With PW6B95-D3(BJ) on a saddle from the learned potential OrbMol-v2, we obtain for the gas-phase abstraction Pt(MeCp)(CH3)3 + Br → Pt(MeCp)(CH2)(CH3)2 + HBr (remark: not checked against measurements; DFT didn't confirm this saddle) a transition-state electronic energy relative to the separated reactants (doublet path) of -3.5 kJ/mol. Calculations on the gas-phase abstraction SiH(N(CH3)2)3 + F → Si(N(CH3)2)3 + HF with PW6B95-D3(BJ) on a saddle from the learned potential OrbMol-v2 (remark: not checked against measurements; DFT didn't confirm this saddle) yield a transition-state electronic energy relative to the separated reactants (doublet path) of -31.2 kJ/mol.